Relaxed structures from a DFT study of the reaction Te-O + H2O → Te-OH + H-O of one molecule with one Te-O bond in amorphous TeO2

They can include metastable forms, forms that only their symmetry keeps from distorting, and reference structures, such as a clean host or a free molecule. Many lattices were held, and may come from another functional. Learned potentials proposed many of the starting structures, and made any amorphous part.

A cell of the film after the reaction (2 H, 69 O and 34 Te atoms), relaxed in r2SCAN+rVV10:
105
Lattice="11.8755 -0.2767 -0.0967 -0.278 11.3203 -0.3705 -0.0941 -0.3688 12.1484" pbc="T T T"
O 2.266 11.007 -0.298
O 10.238 5.72 -0.047
O 1.601 7.271 0.028
Te 11.697 4.623 0.133
O 4.985 6.718 0.131
O 7.767 7.507 0.099
O 8.286 2.554 0.176
O 5.448 9.501 0.369
O 0.185 9.703 0.544
Te 9.999 1.669 0.645
O 3.729 1.989 0.614
O 0.136 1.163 0.85
O 7.249 4.91 0.75
Te 4.514 3.827 1.007
O 2.733 4.433 1.002
O 9.34 10.129 0.979
O 6.573 0.787 1.365
Te 1.641 8.982 1.484
H 2.155 3.823 1.602
Te 8.186 6.295 1.605
H 0.999 2.204 1.866
O 10.702 3.572 1.921
Te 6.034 10.6 2.021
Te 4.796 7.16 2.273
O 4.142 10.487 2.256
O 1.355 2.934 2.442
O 6.707 7.242 2.414
O 4.702 5.323 2.497
O 0.357 8.034 2.549
Te 10.128 10.08 2.631
O 4.874 2.86 2.66
O 0.721 5.451 2.948
O 1.541 10.481 2.859
Te 6.713 2.41 3.171
O 9.154 8.53 3.241
O 7.829 4.94 3.435
Te 3.167 0.446 3.595
Te -0.085 3.791 3.583
O 9.171 0.062 3.7
O 6.269 0.734 3.946
O 2.491 7.345 3.903
Te 0.622 6.888 4.245
O 5.046 7.537 4.209
O 10.502 5.078 4.279
O 9.145 2.66 4.407
O 3.642 10.973 4.776
O 1.878 1.373 4.948
O 6.283 3.13 4.928
Te 7.947 8.559 4.871
Te 8.792 4.774 5.016
O 11.182 0.903 5.314
O 1.442 5.175 5.272
Te 5.084 4.759 5.356
O 8.587 6.855 5.362
Te 3.537 7.996 5.418
Te 9.328 1.083 5.494
O 9.25 9.597 5.736
O 0.933 10.244 5.784
O 3.791 3.707 6.265
O 3.921 6.39 6.302
O 1.711 7.788 6.363
Te 4.713 0.911 6.584
Te 1.113 0.979 6.602
O 6.281 4.995 6.783
O 5.47 10.743 6.75
O 6.919 8.485 6.881
O 9.606 2.522 7.025
O 1.184 3.032 7.023
Te 1.982 4.715 7.028
O 11.226 7.838 7.259
Te 0.879 9.252 7.408
O 3.087 0.694 7.528
O 0.098 5.323 7.624
O 11.1 10.327 7.696
Te 5.376 9.023 7.812
Te 9.662 9.12 7.89
Te 7.35 6.168 8.186
O 5.568 1.839 8.386
O 8.554 10.839 8.419
O 5.775 7.074 8.7
Te 10.202 2.493 8.788
O 9.929 4.356 9.024
Te 11.411 5.802 9.134
Te 5.087 3.408 9.252
O 6.924 4.715 9.318
O 5.943 9.89 9.349
O 1.393 7.059 9.374
O 8.508 2.212 9.609
O 8.518 6.927 9.725
O 10.358 8.886 9.756
O 3.63 2.694 10.303
Te 7.958 -0.223 10.422
O 0.388 4.83 10.458
O 3.689 8.005 10.567
O 1.606 1.102 10.669
Te 2.591 6.444 10.728
O 6.173 2.925 10.826
O 7.894 9.337 10.846
Te 3.444 0.833 11.06
Te 7.955 3.651 11.092
Te 9.263 8.009 11.141
O 9.762 0.211 11.208
Te 5.642 7.788 11.256
Te 0.362 10.889 11.297
O 10.727 2.636 11.569

A cell of the film with the gas or its products, at a minimum along the reaction's path (2 H, 69 O and 34 Te atoms), relaxed in r2SCAN+rVV10:
105
Lattice="11.6874 0.4127 0.1072 0.4073 12.16 -0.1858 0.1017 -0.1891 11.2822" pbc="T T T"
O 6.312 4.35 0.029
Te 11.825 6.118 0.05
O 10.481 12.164 0.109
O 1.434 7.126 0.153
Te 9.373 10.476 0.159
Te 2.304 3.066 0.276
O 7.858 11.62 0.326
Te 3.908 7.161 0.369
O 5.361 12.237 0.442
O 8.106 8.745 0.505
O 8.377 6.022 0.598
O 10.599 7.794 0.683
O 0.53 2.534 0.817
O 8.898 3.302 1.084
O 5.52 7.587 1.243
O 3.763 5.497 1.504
Te 7.452 4.426 1.559
Te 9.063 7.428 1.712
O 3.062 8.228 1.75
Te 5.526 10.767 1.894
Te 1.15 8.15 1.984
O 9.656 10.355 2.046
O 6.655 2.604 2.103
O 2.087 3.742 2.296
O 3.746 11.248 2.355
Te 8.751 1.639 2.464
O 10.277 5.856 2.506
O 10.681 1.455 2.562
O 1.149 6.448 2.746
Te 0.291 2.468 2.803
O 1.533 1.091 2.904
Te 4.965 1.914 2.94
O 6.276 12.109 2.98
Te 3.187 5.146 3.28
Te 6.041 7.603 3.314
O 5.35 9.338 3.511
O 4.6 3.85 3.555
O 8.893 2.977 3.793
O 4.567 6.628 3.92
O 1.679 9.005 3.881
Te 2.912 11.894 4.061
O 8.602 0.266 4.219
O 8.176 9.579 4.244
Te 9.744 10.698 4.156
Te 10.775 6.201 4.306
O 10.777 8.068 4.289
O 3.651 1.2 4.39
O 6.05 2.096 4.548
O 8.856 6.044 4.641
O 0.131 2.266 5.263
Te 7.934 4.401 5.337
O 6.562 7.696 5.279
O 4.305 11.164 5.388
Te 0.914 8.708 5.562
H 1.163 1.47 5.848
O 1.727 6.977 5.772
Te 6.655 0.918 5.943
O 9.644 4.068 6.079
Te 7.824 8.917 6.124
O 1.777 0.712 6.22
Te 10.199 2.148 6.172
O 9.336 10.695 6.172
O 3.109 4.86 6.27
Te 4.459 9.53 6.291
Te 4.041 3.033 6.4
O 6.449 10.167 6.427
O 7.712 2.392 6.467
O 2.308 9.633 6.454
O 11.591 12.127 6.476
H 1.071 0.081 6.56
O 5.558 3.991 6.937
O 7.633 5.527 6.941
O 10.827 7.012 7.03
O 5.186 1.368 7.061
Te 1.995 5.893 7.389
Te 5.813 6.061 7.377
Te 10.555 11.338 7.836
O 10.766 2.702 7.95
O 6.616 7.796 7.96
O 3.221 2.836 8.111
O 4.343 10.152 8.097
O 3.257 6.947 8.195
O 8.964 0.553 8.371
Te 10.079 6.067 8.415
Te 3.068 0.909 8.801
O 6.083 5.422 9.143
O 12.066 12.199 9.112
O 8.308 3.602 9.197
O 9.085 7.498 9.24
Te 2.87 9.54 9.406
O 7.708 9.766 9.435
O 11.626 6.589 9.55
Te 6.451 3.343 9.565
Te 9.933 2.587 9.702
O 4.584 1.275 9.846
Te 7.31 8.031 9.858
O 1.826 1.719 9.995
O 2.99 11.366 9.95
O 10.75 4.184 10.096
Te 6.592 12.112 10.209
O 7.077 1.634 10.547
O 1.921 4.442 10.636
O 4.135 8.923 10.641
O 1.139 9.777 10.881
Te 0.8 11.636 10.86

A cell of the film with the gas or its products, at a minimum along the reaction's path (2 H, 69 O and 34 Te atoms), relaxed in r2SCAN+rVV10:
105
Lattice="11.6874 0.4127 0.1072 0.4073 12.16 -0.1858 0.1017 -0.1891 11.2822" pbc="T T T"
Te 2.328 3.011 0.054
O 6.315 4.356 0.101
O 1.498 7.17 0.141
O 10.354 12.235 0.122
Te 9.26 10.474 0.188
Te 3.898 7.215 0.357
O 7.723 11.557 0.434
O 10.608 7.733 0.617
O 8.125 8.726 0.56
O 0.573 2.545 0.676
O 8.329 5.991 0.696
O 4.834 0.216 0.758
O 8.845 3.2 0.951
O 5.51 7.664 1.237
O 3.761 5.544 1.466
Te 7.477 4.331 1.622
Te 9.13 7.366 1.74
O 3.087 8.3 1.757
O 6.583 2.45 1.983
Te 5.394 10.765 1.98
Te 1.196 8.153 2.061
O 9.681 10.386 2.081
O 2.2 3.671 2.197
Te 8.854 1.584 2.413
O 10.382 5.823 2.468
O 3.601 11.236 2.517
O 10.746 1.493 2.612
Te 0.417 2.576 2.692
O 1.578 1.104 2.763
O 1.294 6.427 2.759
Te 5.025 1.939 2.973
O 6.191 12.036 3.086
Te 3.23 5.119 3.235
Te 6.033 7.59 3.277
O 4.768 3.906 3.417
O 5.358 9.344 3.521
O 8.788 3.093 3.567
O 4.528 6.653 3.867
O 1.685 9.007 3.931
Te 9.741 10.671 4.108
Te 2.768 12.028 4.076
O 8.669 0.283 4.208
O 10.837 8.045 4.182
O 8.153 9.589 4.21
Te 10.8 6.169 4.301
O 3.42 1.334 4.627
O 6.13 2.061 4.565
O 8.893 6.042 4.566
O 0.47 2.776 5.07
O 6.529 7.676 5.25
Te 8.073 4.309 5.34
O 4.107 11.178 5.441
Te 0.883 8.59 5.594
O 1.781 6.884 5.733
O 9.852 4.11 5.923
Te 6.891 0.925 5.962
Te 7.77 8.921 6.088
Te 10.856 2.332 6.239
Te 4.367 9.51 6.245
O 9.245 10.671 6.187
O 7.982 2.407 6.334
O 3.391 4.902 6.307
H 1.544 1.694 6.372
Te 4.302 3.031 6.36
O 6.382 10.161 6.381
O 2.256 9.517 6.527
O 11.571 11.511 6.519
O 0.96 1.064 6.838
H 0.681 11.554 6.766
O 7.792 5.536 6.947
O 10.819 7.134 7.012
O 5.399 1.382 7.063
O 5.766 3.938 7.149
Te 2.122 5.819 7.35
Te 5.969 6.031 7.383
O 3.232 2.719 7.9
Te 10.25 11.193 7.927
O 10.812 3.087 8.05
O 6.693 7.801 7.97
O 4.295 10.05 8.087
O 8.941 0.622 8.185
O 3.264 6.968 8.201
Te 10.133 6.105 8.371
Te 2.99 0.805 8.634
O 11.865 12.039 9.037
O 8.202 3.587 9.159
O 6.19 5.472 9.193
O 9.124 7.449 9.314
Te 2.799 9.499 9.367
O 11.713 6.598 9.492
O 7.8 9.765 9.465
Te 6.361 3.398 9.626
Te 9.883 2.744 9.723
O 4.456 1.183 9.764
O 1.768 1.718 9.782
O 2.862 11.366 9.806
Te 7.351 8.029 9.87
O 10.516 4.373 10.27
Te 6.405 12.121 10.291
O 6.974 1.582 10.491
O 1.984 4.428 10.48
O 4.068 8.988 10.641
Te 0.651 11.641 10.78
O 1.041 9.813 10.926
Te 0.312 5.559 11.183

A cell of the film after the reaction (2 H, 69 O and 34 Te atoms), relaxed in r2SCAN+rVV10:
105
Lattice="11.6874 0.4127 0.1072 0.4073 12.16 -0.1858 0.1017 -0.1891 11.2822" pbc="T T T"
Te 0.243 5.697 -0.013
O 6.158 4.349 0.146
Te 9.271 10.411 0.095
O 1.511 7.204 0.151
Te 2.245 2.982 0.275
Te 3.886 7.218 0.359
O 7.742 11.508 0.378
O 5.268 12.286 0.55
O 10.585 7.725 0.625
O 8.092 8.701 0.558
O 0.456 2.58 0.719
O 8.203 6.024 0.703
O 8.72 3.254 0.93
O 5.499 7.679 1.234
O 3.791 5.556 1.482
Te 7.38 4.392 1.622
Te 9.089 7.38 1.725
O 3.081 8.284 1.779
Te 1.173 8.206 1.981
O 9.716 10.413 1.996
Te 5.434 10.736 1.966
O 6.591 2.492 2.101
O 10.617 1.352 2.23
O 2.176 3.704 2.232
Te 8.683 1.521 2.356
O 10.311 5.772 2.408
O 3.629 11.18 2.46
O 1.525 0.944 2.563
O 1.153 6.471 2.7
Te 0.159 2.237 2.827
Te 4.977 1.902 3.018
O 6.192 12.038 3.076
Te 3.212 5.088 3.223
Te 6.033 7.574 3.264
O 8.91 2.974 3.532
O 4.701 3.866 3.513
O 5.367 9.325 3.545
O 4.568 6.618 3.892
O 1.664 9.025 3.891
Te 9.781 10.679 4.016
Te 2.723 12.011 3.957
O 8.655 0.272 4.115
O 8.197 9.596 4.149
Te 10.95 6.155 4.154
O 10.824 8.023 4.187
O 3.356 1.349 4.458
O 6.067 2.029 4.628
O 11.623 1.782 4.737
O 9.078 5.941 4.658
O 6.63 7.642 5.223
Te 8.216 4.25 5.316
O 4.125 11.231 5.416
Te 0.899 8.587 5.558
O 1.853 6.905 5.682
O 10.064 3.936 5.846
Te 6.891 0.905 6.01
Te 7.83 8.92 6.033
O 9.341 10.697 6.096
Te 4.395 9.565 6.207
O 8.064 2.36 6.331
O 3.401 4.874 6.278
O 6.44 10.153 6.346
Te 4.248 3.007 6.43
Te 10.773 2.216 6.475
O 2.256 9.555 6.492
O 11.685 11.554 6.454
O 0.889 2.478 6.701
H 0.859 11.179 6.809
O 7.884 5.402 6.941
O 5.8 3.905 7.01
O 11.008 7.154 7.106
O 5.457 1.361 7.156
Te 2.174 5.871 7.323
Te 6.048 5.964 7.312
H 0.889 2.771 7.635
O 6.828 7.724 7.911
Te 10.31 11.157 7.854
O 3.377 2.83 8.105
O 3.361 7.007 8.123
O 4.329 10.098 8.055
O 8.871 0.489 8.204
O 10.624 3.16 8.335
Te 10.251 6.11 8.42
Te 2.986 0.875 8.712
O 11.951 12.08 8.893
O 6.159 5.43 9.135
O 8.159 3.629 9.329
O 9.203 7.447 9.344
Te 2.834 9.525 9.341
O 7.816 9.714 9.45
O 11.813 6.537 9.555
Te 6.316 3.369 9.669
O 4.467 1.153 9.818
O 1.725 1.745 9.803
Te 7.39 7.961 9.823
O 2.893 11.393 9.789
Te 9.834 2.886 10.029
Te 6.434 12.079 10.269
O 10.391 4.588 10.483
O 6.94 1.577 10.56
O 2.004 4.398 10.615
O 4.07 9.006 10.643
Te 0.619 11.664 10.671
O 1.042 9.835 10.808
O 10.396 11.972 11.122

A cell of the film with the gas or its products, at a minimum along the reaction's path (2 H, 69 O and 34 Te atoms), relaxed in r2SCAN+rVV10:
105
Lattice="11.8755 -0.2767 -0.0967 -0.278 11.3203 -0.3705 -0.0941 -0.3688 12.1484" pbc="T T T"
O 2.402 10.721 -0.232
H 1.371 2.6 -0.02
O 1.742 7.34 -0.025
Te 11.735 4.768 0.089
O 10.106 5.656 0.055
O 4.994 6.716 0.125
O 7.657 7.625 0.18
O 8.52 2.55 0.27
O 5.456 9.526 0.284
O 0.445 1.226 0.406
Te 10.32 1.663 0.525
O 0.205 9.755 0.49
O 7.319 4.921 0.713
O 3.603 1.776 0.842
O 9.343 10.077 0.99
O 6.402 0.84 1.268
Te 3.726 3.739 1.38
Te 1.717 9.132 1.447
Te 8.204 6.334 1.628
O 11.323 3.466 1.811
Te 6.034 10.634 1.948
Te 4.718 7.223 2.251
O 4.179 10.457 2.329
O 2.254 3.439 2.482
O 6.594 6.85 2.541
O 0.326 8.259 2.542
O 4.078 5.52 2.604
O 4.9 3.04 2.739
Te 10.089 9.985 2.658
O 0.789 5.753 2.812
O 1.584 10.626 2.754
Te 6.721 2.457 2.994
O 8.302 4.833 3.217
O 9.121 8.464 3.327
Te 0.512 3.956 3.503
Te 3.227 0.545 3.611
O 9.081 -0.041 3.705
O 6.296 0.823 3.852
O 2.47 7.725 3.885
Te 0.648 7.14 4.161
O 5.008 7.758 4.156
O 9.147 2.51 4.281
O 10.822 4.726 4.39
O 1.739 1.368 4.717
O 6.527 3.298 4.787
Te 9.035 4.376 4.863
Te 7.718 8.728 4.904
O 1.625 5.404 5.058
O 3.894 -0.189 5.234
O 11.111 0.81 5.261
Te 5.332 4.921 5.297
Te 9.268 0.921 5.468
Te 3.575 8.137 5.457
O 8.026 7.068 5.616
O 3.882 3.806 5.774
O 9.148 9.72 5.763
O 1.049 10.41 5.81
O 3.939 6.447 6.209
O 1.727 7.914 6.341
O 1.022 3.227 6.378
Te 1.082 1.171 6.462
O 6.485 9.498 6.545
Te 4.701 0.978 6.743
Te 2.119 4.702 6.747
O 9.548 2.507 6.905
O 6.186 4.867 6.983
O 11.203 7.958 7.082
O 2.997 1.575 7.244
Te 0.859 9.371 7.388
O 0.3 5.393 7.494
O 4.201 10.808 7.5
O 11.058 10.392 7.645
Te 9.62 9.169 7.787
Te 5.282 9.138 7.931
Te 7.533 5.999 8.147
O 5.654 2.022 8.404
O 6.249 7.322 8.377
O 8.866 -0.437 8.749
Te 10.183 2.533 8.672
O 9.947 4.404 8.804
Te 11.458 5.882 8.928
O 1.367 7.232 9.32
O 6.021 10.076 9.357
Te 5.154 3.432 9.494
O 6.837 4.827 9.474
O 8.564 2.203 9.57
O 10.394 8.846 9.693
O 8.599 6.807 9.796
O 0.336 4.978 10.336
Te 8.04 -0.174 10.408
O 3.791 8.007 10.418
O 2.116 0.621 10.457
O 3.841 2.403 10.508
Te 2.612 6.54 10.596
O 7.953 9.343 10.77
H 2.175 2.92 11.031
O 6.281 2.902 10.998
O 9.91 0.198 11.134
Te 9.317 8.021 11.077
Te 0.583 10.689 11.107
Te 8.059 3.659 11.238
Te 3.821 0.567 11.318
Te 5.768 7.727 11.281
O 10.841 2.739 11.481
O 1.7 3.097 11.873

A cell of the film after the reaction (2 H, 69 O and 34 Te atoms), relaxed in r2SCAN+rVV10:
105
Lattice="11.8755 -0.2767 -0.0967 -0.278 11.3203 -0.3705 -0.0941 -0.3688 12.1484" pbc="T T T"
O 2.306 10.749 -0.257
O 1.832 7.324 -0.165
H 1.412 2.958 -0.006
O 1.611 3.919 -0.014
O 5.008 6.789 0.11
O 7.738 7.512 0.131
O 8.453 2.495 0.324
O 5.608 9.564 0.281
Te 11.595 4.68 0.384
O 0.143 9.737 0.38
O 0.363 1.225 0.462
O 9.829 5.418 0.504
Te 10.276 1.6 0.575
O 3.407 1.902 0.818
O 7.22 4.875 0.826
O 9.301 10.148 1.015
O 6.385 0.879 1.326
Te 1.73 9.226 1.28
Te 3.638 3.855 1.385
Te 8.196 6.281 1.687
O 11.391 3.484 1.861
Te 6.021 10.651 1.99
Te 4.683 7.288 2.277
O 4.147 10.473 2.258
O 0.291 8.301 2.414
O 6.535 6.93 2.522
O 4.926 3.095 2.645
O 4.024 5.585 2.626
O 1.57 10.659 2.647
O 2.325 3.476 2.678
Te 10.083 10.071 2.669
O 0.793 5.759 2.751
Te 6.69 2.44 2.973
O 8.238 4.816 3.336
O 9.203 8.52 3.377
Te 3.213 0.549 3.608
Te 0.642 4.013 3.68
O 9.058 -0.002 3.761
O 2.43 7.793 3.833
O 6.216 0.829 3.867
Te 0.59 7.254 4.001
O 4.952 7.806 4.179
O 9.216 2.544 4.38
O 10.838 4.822 4.366
O 1.709 1.306 4.723
O 6.442 3.24 4.813
Te 9.097 4.412 4.929
Te 7.754 8.718 4.905
O 1.649 5.353 4.965
O 3.884 -0.237 5.209
O 11.107 0.769 5.318
Te 5.362 4.859 5.257
Te 9.27 0.95 5.542
Te 3.497 8.133 5.463
O 8.087 7.062 5.617
O 3.881 3.785 5.761
O 9.143 9.724 5.812
O 1.047 10.41 5.855
O 3.837 6.421 6.168
O 1.064 3.222 6.305
O 1.622 7.895 6.259
Te 1.078 1.158 6.49
O 6.488 9.475 6.537
Te 2.171 4.702 6.701
Te 4.704 0.896 6.757
O 9.605 2.452 7.028
O 6.195 4.865 6.956
O 11.124 7.94 7.056
O 3.009 1.526 7.235
O 0.265 5.494 7.301
Te 0.807 9.309 7.388
O 4.183 10.724 7.51
O 11.054 10.364 7.67
Te 9.615 9.132 7.789
Te 5.308 9.067 7.926
Te 7.599 5.929 8.126
O 6.373 7.3 8.383
O 5.604 1.945 8.459
O 8.884 -0.413 8.784
Te 10.185 2.315 8.817
O 10.211 4.2 9.012
Te -0.046 5.808 9.091
O 1.703 6.919 9.175
O 6.047 10.028 9.347
O 6.885 4.775 9.444
Te 5.153 3.441 9.462
O 1.052 4.27 9.562
O 8.512 2.165 9.662
O 8.758 6.683 9.748
O 10.491 8.757 9.677
Te 8.015 -0.242 10.428
O 3.922 8.062 10.373
O 2.014 0.747 10.478
O 3.766 2.554 10.51
H 1.255 3.976 10.501
Te 2.909 6.495 10.618
O 8.04 9.24 10.7
O 6.214 2.92 11.024
Te 9.413 7.92 11.027
Te 0.495 10.764 11.066
O 9.894 0.17 11.174
Te 3.728 0.767 11.285
Te 8 3.634 11.345
Te 5.899 7.748 11.293
O 10.773 2.741 11.561

A cell of the film after the reaction (2 H, 69 O and 34 Te atoms), relaxed in r2SCAN+rVV10:
105
Lattice="11.6874 0.4127 0.1072 0.4073 12.16 -0.1858 0.1017 -0.1891 11.2822" pbc="T T T"
O 1.05 9.96 -0.137
O 6.395 4.267 0.064
O 1.44 7.138 0.122
Te 9.277 10.489 0.124
O 10.446 12.183 0.112
Te 2.277 3.035 0.241
Te 3.882 7.168 0.336
O 8.074 8.698 0.435
O 7.716 11.535 0.358
O 8.348 6.013 0.578
O 10.595 7.801 0.592
O 4.78 0.185 0.789
O 0.473 2.596 0.796
O 8.933 3.21 0.875
O 5.49 7.604 1.226
Te 7.614 4.351 1.54
O 3.727 5.506 1.46
Te 9.064 7.445 1.634
O 3.032 8.217 1.736
Te 1.119 8.185 1.941
O 9.613 10.3 1.986
Te 5.384 10.776 1.953
O 6.752 2.478 2.19
O 2.141 3.674 2.287
Te 8.842 1.502 2.43
O 10.315 5.813 2.35
O 3.577 11.127 2.497
O 1.628 1.019 2.63
O 10.786 1.32 2.614
O 1.083 6.439 2.692
Te 0.361 2.39 2.788
Te 5.088 1.928 3.046
O 6.174 12.037 3.082
Te 6.039 7.586 3.25
Te 3.264 5.118 3.256
O 4.76 3.96 3.464
O 5.367 9.312 3.526
O 9.038 3.008 3.577
O 4.543 6.664 3.876
O 1.645 9.005 3.853
Te 2.722 11.978 4.018
O 8.601 0.312 4.128
Te 10.998 6.164 4.072
O 10.837 8.028 4.2
Te 9.707 10.719 4.173
O 8.134 9.663 4.29
O 3.425 1.252 4.492
O 9.048 5.965 4.551
O 5.965 2.069 4.715
O 0.509 1.939 5.222
Te 8.237 4.332 5.186
O 6.634 7.593 5.232
O 4.033 11.095 5.395
Te 0.782 8.605 5.479
O 1.66 6.901 5.641
O 9.884 3.928 5.984
O 9.482 10.945 6.141
Te 6.488 0.609 6.18
Te 10.606 1.933 6.184
Te 7.68 8.877 6.175
Te 4.215 9.427 6.216
Te 4.068 2.976 6.303
O 3.315 4.978 6.301
O 7.756 2.132 6.423
O 6.264 10.077 6.381
O 2.162 9.466 6.5
O 11.903 12.245 6.568
O 4.854 1.232 6.943
O 7.787 5.37 6.86
O 10.841 7.275 7.024
O 5.604 3.772 7.098
Te 5.971 5.822 7.323
Te 2.07 5.922 7.319
H 7.887 2.31 7.38
O 6.745 7.684 7.833
Te 10.831 11.272 7.79
O 3.035 2.744 7.917
O 10.981 2.662 7.963
O 4.229 10.031 8.043
O 6.851 0.377 8.113
O 3.229 7.102 8.104
H 7.85 0.294 8.274
Te 10.159 6.136 8.289
O 9.309 0.488 8.52
Te 2.879 0.875 8.71
O 8.27 3.178 9.026
O 6.286 5.334 9.116
O 0.53 11.531 9.067
O 9.101 7.375 9.307
O 7.74 9.713 9.317
Te 2.844 9.527 9.404
O 11.696 6.613 9.466
O 4.423 1.217 9.739
Te 10.07 2.587 9.697
Te 6.428 3.181 9.651
Te 7.311 7.993 9.769
O 1.709 1.719 9.95
O 10.576 4.326 9.998
O 3.049 11.337 9.965
Te 6.303 12.03 10.272
O 1.936 4.424 10.606
O 4.138 8.898 10.612
O 6.865 1.499 10.678
Te 0.78 11.591 10.967
Te 11.927 5.953 11.254

A cell of the film after the reaction (2 H, 69 O and 34 Te atoms), relaxed in r2SCAN+rVV10:
105
Lattice="11.6874 0.4127 0.1072 0.4073 12.16 -0.1858 0.1017 -0.1891 11.2822" pbc="T T T"
O 6.376 4.348 0.036
Te 0.201 5.804 -0.039
Te 9.24 10.446 0.021
O 1.49 7.219 0.117
O 10.404 12.14 0.17
Te 2.292 3.048 0.258
O 7.713 11.547 0.274
Te 3.939 7.138 0.382
O 8.133 8.675 0.357
O 8.43 6.01 0.514
O 5.234 12.295 0.478
O 10.65 7.828 0.706
O 0.501 2.615 0.828
O 8.934 3.216 0.903
O 5.567 7.573 1.248
O 3.812 5.439 1.448
Te 7.599 4.391 1.511
Te 9.078 7.416 1.656
O 3.138 8.097 1.857
O 9.47 10.262 1.921
Te 5.398 10.761 1.914
O 6.688 2.545 2.032
Te 1.247 8.049 2.194
O 2.205 3.631 2.336
Te 8.803 1.556 2.374
O 3.587 11.181 2.448
O 10.742 1.402 2.543
O 10.17 5.784 2.468
O 1.097 6.216 2.506
O 1.572 1.026 2.676
Te 0.318 2.432 2.81
Te 5.043 1.973 2.905
O 6.169 12.063 3.007
Te 3.263 5.116 3.24
Te 6.064 7.638 3.294
O 4.726 3.891 3.516
O 5.288 9.351 3.508
O 8.906 2.968 3.598
O 4.662 6.563 3.873
Te 9.638 10.602 3.977
Te 2.808 12.092 3.98
O 8.59 0.234 4.106
O 10.838 8.035 4.086
O 1.974 8.175 4.128
Te 10.765 6.161 4.246
O 8.018 9.58 4.264
O 3.547 1.36 4.375
O 0.568 10.29 4.446
O 6.09 2.088 4.532
O 8.902 6.141 4.708
O 0.356 1.903 5.16
H 11.986 11.404 5.21
Te 8.041 4.372 5.334
O 6.479 7.736 5.3
O 4.17 11.304 5.508
Te 0.855 8.607 5.586
O 9.833 4.018 5.868
Te 6.734 0.982 5.968
Te 10.396 2.035 6.115
Te 7.773 8.873 6.131
O 9.464 10.675 6.105
O 3.014 4.818 6.213
O 7.767 2.487 6.443
Te 4.025 3.029 6.372
Te 4.527 9.69 6.352
O 6.445 10.218 6.453
O 2.215 7.409 6.589
O 2.007 9.887 6.634
H 1.598 10.783 6.584
O 11.675 12.224 6.606
O 7.699 5.421 6.922
O 10.982 6.845 6.939
O 5.224 1.371 7.032
O 5.475 3.958 7.116
Te 5.799 5.998 7.347
Te 2.24 5.839 7.625
Te 10.463 11.32 7.784
O 10.831 2.702 7.88
O 6.602 7.814 7.864
O 3.057 2.751 7.984
O 4.317 10.227 8.163
O 8.894 0.554 8.266
Te 10.174 5.999 8.36
O 3.813 6.326 8.492
Te 2.87 0.864 8.756
O 6.303 5.442 9.104
O 9.108 7.474 9.052
O 8.325 3.545 9.175
O 11.982 12.185 9.173
O 7.753 9.728 9.348
O 11.641 6.633 9.539
Te 2.797 9.549 9.538
Te 9.984 2.582 9.648
Te 6.464 3.39 9.558
O 4.426 1.22 9.729
Te 7.353 7.973 9.743
O 1.706 1.74 9.967
O 10.797 4.174 10.026
O 2.912 11.404 9.955
Te 6.407 12.098 10.192
O 6.949 1.569 10.49
O 1.987 4.465 10.667
O 4.067 9.006 10.793
O 1.148 9.795 10.891
Te 0.698 11.657 10.905

A cell of the film with the gas or its products, at a minimum along the reaction's path (2 H, 69 O and 34 Te atoms), relaxed in r2SCAN+rVV10:
105
Lattice="11.8755 -0.2767 -0.0967 -0.278 11.3203 -0.3705 -0.0941 -0.3688 12.1484" pbc="T T T"
O 2.374 10.824 -0.295
O 10.492 5.624 -0.009
Te 0.087 4.82 0.148
O 1.668 7.267 0.068
O 7.714 7.588 0.14
O 8.565 2.537 0.243
O 5.127 6.695 0.222
O 5.62 9.571 0.308
O 0.225 9.681 0.398
O 0.38 1.121 0.626
Te 10.361 1.613 0.594
O 7.377 4.897 0.722
O 3.514 1.889 0.831
O 9.344 9.998 0.972
O 6.456 0.864 1.34
Te 1.741 9.057 1.325
Te 3.775 3.801 1.418
Te 8.26 6.307 1.616
O 11.316 3.468 1.794
Te 6.073 10.633 2.015
Te 4.811 7.237 2.283
O 4.219 10.467 2.319
O 2.278 3.499 2.473
O 0.369 8.228 2.482
O 4.185 5.522 2.638
O 6.706 6.898 2.574
Te 10.139 9.964 2.618
O 4.971 3.038 2.705
O 1.605 10.547 2.732
O 0.793 5.721 2.774
Te 6.799 2.415 2.913
O 8.357 4.85 3.205
O 9.233 8.426 3.341
Te 0.5 3.942 3.516
Te 3.18 0.515 3.573
O 9.1 -0.092 3.668
O 6.367 0.844 3.877
O 2.511 7.663 3.857
Te 0.668 7.134 4.084
O 5.063 7.746 4.189
O 9.223 2.481 4.259
O 10.848 4.708 4.386
O 1.707 1.333 4.706
O 6.657 3.298 4.747
Te 9.052 4.335 4.851
Te 7.816 8.699 4.889
O 1.623 5.304 5.024
O 3.894 -0.17 5.203
O 11.098 0.721 5.246
Te 5.424 4.814 5.292
Te 9.254 0.866 5.442
Te 3.58 8.12 5.438
O 8.149 7.065 5.638
O 4.023 3.678 5.798
O 9.2 9.74 5.755
O 1.043 10.342 5.786
O 3.923 6.427 6.176
O 1.739 7.876 6.321
Te 1.031 1.078 6.44
O 0.874 3.161 6.376
O 6.555 9.566 6.517
Te 4.667 0.996 6.728
Te 2.028 4.585 6.729
O 9.551 2.403 6.928
O 6.311 4.834 6.963
O 11.215 7.919 7.117
O 2.952 1.539 7.24
Te 0.881 9.316 7.384
O 4.178 10.756 7.43
O 0.37 5.449 7.479
H 3.864 6.329 7.744
O 11.108 10.367 7.651
Te 9.663 9.157 7.819
Te 5.359 9.213 7.894
Te 7.687 5.953 8.152
O 6.418 7.314 8.343
O 5.545 1.871 8.511
Te 10.224 2.412 8.679
O 4.076 6.159 8.707
H 5.011 6.489 8.73
O 8.945 -0.419 8.794
O 10.077 4.292 8.807
Te 11.577 5.771 9.027
O 6.062 10.164 9.326
O 1.444 7.149 9.424
Te 5.163 3.405 9.495
O 6.942 4.818 9.469
O 8.59 2.182 9.599
O 10.452 8.822 9.687
O 8.738 6.738 9.787
O 0.528 4.772 10.279
Te 8.091 -0.203 10.452
O 1.953 0.848 10.508
O 3.781 2.617 10.598
Te 2.686 6.487 10.719
O 7.989 9.263 10.692
O 3.748 8.052 10.759
O 6.33 2.889 10.986
Te 9.382 7.985 11.078
Te 0.528 10.777 11.121
O 9.95 0.125 11.205
Te 8.113 3.626 11.203
Te 3.684 0.743 11.27
Te 5.793 7.736 11.326
O 10.954 2.587 11.467
